Simulation summary

We ran PBEsol+SOC on Ta3Nb2CrC6 (P3m1) and found that its D(E) averaged from about 0.4 eV below to about 0.4 eV above EF is 0.401 states/eV per atom, its largest local magnetic moment (spin contribution) is 1.721 μB and its largest orbital moment magnitude on any atom is 0.003 μB. We ran r2SCAN meta-GGA on Mn2Pd3Ag4Au2 (C2/m, No. 12) (no spin) and found that its D(E) averaged from about 0.4 eV below to about 0.4 eV above EF is 1.327 states/eV per atom and its energy referenced to the solution from a ferromagnetic initial guess is 3354 meV per Mn atom. We ran HSE06 hybrid DFT on FeSnPb (Ima2, No. 46) (no spin) and found that its D(E) averaged from about 0.4 eV below to about 0.4 eV above EF is 0.403 states/eV per atom and its relative energy vs. the run started from ferromagnetic order is 1977 meV per Fe atom. When Pd2Al (Pnma, No. 62) is calculated with LAK, the D(E) averaged from about 0.4 eV below to about 0.4 eV above EF is 0.362 states/eV per atom. When MgPt2Si2 (Cmcm, No. 63) is calculated with DFT (PBEsol), the D(E) averaged from about 0.4 eV below to about 0.4 eV above EF is 0.260 states/eV per atom. We ran r2SCAN meta-GGA on MnAl12 (Im-3, No. 204) (at 20 GPa) and found that its D(E) averaged from about 0.4 eV below to about 0.4 eV above EF is 0.214 states/eV per atom. When Sb3Te4 (P6_3/m, No. 176) is calculated with r2SCAN+SOC, the D(E) averaged from about 0.4 eV below to about 0.4 eV above EF is 0.480 states/eV per atom. When NbSn4S6Se4 (P3m1) is calculated with optB88-vdW, the D(E) averaged from about 0.4 eV below to about 0.4 eV above EF is 0.222 states/eV per atom. We ran HISS on Nb2CrMn3Co6 (C2/m, No. 12) and found that its D(E) averaged from about 0.4 eV below to about 0.4 eV above EF is 0.207 states/eV per atom, its spin polarization near the Fermi level is 40.27 % and its largest local magnetic moment (spin contribution) is 3.832 μB. When YLuCr2O8 (I-4m2) (spins alternating (001) planes) is calculated with OFR2, the D(E) averaged from about 0.4 eV below to about 0.4 eV above EF is 0.419 states/eV per atom and the largest local magnetic moment (spin contribution) is 0.862 μB. When Ag2CuSbSe4 (Fmm2, No. 42) is calculated with HSE06 hybrid DFT, the D(E) averaged from about 0.4 eV below to about 0.4 eV above EF is 0.138 states/eV per atom. When ScSb2 (P4/nmm, No. 129) (on the lattice of USb2) is calculated with rVV10, the D(E) averaged from about 0.4 eV below to about 0.4 eV above EF is 0.744 states/eV per atom. When Al10N8AsP (C222) is calculated with r2SCAN meta-GGA, the D(E) averaged from about 0.4 eV below to about 0.4 eV above EF is 0.076 states/eV per atom. We ran r2SCAN meta-GGA on Al7P2As3Bi2 (R3m, No. 160) (-0.8% biaxial strain in the (0001) plane) and found that its D(E) averaged from about 0.4 eV below to about 0.4 eV above EF is 0.064 states/eV per atom, its total energy per atom referenced to zero strain is 1.467 meV/atom and its direction-averaged in-plane stress σip (positive for tension) is -1.181 GPa. When TaHfC2 (C2/m, No. 12) (on the lattice of TaNbC2) is calculated with DFT-LDA, the D(E) averaged from about 0.4 eV below to about 0.4 eV above EF is 0.259 states/eV per atom. We ran r2SCAN meta-GGA on CoPt4Ni3Si4 (Pm, No. 6) (+3% biaxial strain in the (001) plane, other dimensions held) and found that its D(E) averaged from about 0.4 eV below to about 0.4 eV above EF is 0.346 states/eV per atom, its total energy per atom referenced to zero strain is 30.34 meV/atom and its direction-averaged in-plane stress σip (positive for tension) is 11.80 GPa.